compound  space group  system  functional  remark  result
BaBiSe₂F  P4/nmm, No. 129  +1.5% uniaxial strain along [110], other dimensions held  AM05  doubtful  reciprocal of the direction-averaged inverse hole effective mass 1.862 mₑ
Mg₃ZnCd₂S₄Se₂  P1, No. 1  -  PBEsol+U  -  reciprocal of the direction-averaged inverse hole effective mass 0.547 mₑ
urea phase I (CH₄N₂O)  -  at 3 GPa  rVV10  -  reciprocal of the direction-averaged inverse hole effective mass 4.347 mₑ
ZnSnAsP  I2₁2₁2₁, No. 24  -  OFR2  -  reciprocal of the direction-averaged inverse hole effective mass 0.100 mₑ
tin carbide  P6₃mc, No. 186  +1.6% uniaxial strain along [11-20]  r²SCAN  -  reciprocal of the direction-averaged inverse hole effective mass 0.222 mₑ; strain energy 2.947 meV atom⁻¹; axial stress under uniaxial loading (tensile positive) 3.752 GPa
Mg₄Zn₂S₃Te₃  P3m1, No. 156  at 3 GPa  r²SCAN  -  reciprocal of the direction-averaged inverse hole effective mass 0.351 mₑ
KNa₂VO₄  I4̄2m, No. 121  -  r²SCAN  doubtful  reciprocal of the direction-averaged inverse hole effective mass 3.686 mₑ
C30H18  P21/c  at 4 GPa  r²SCAN+rVV10  -  reciprocal of the direction-averaged inverse hole effective mass 0.889 mₑ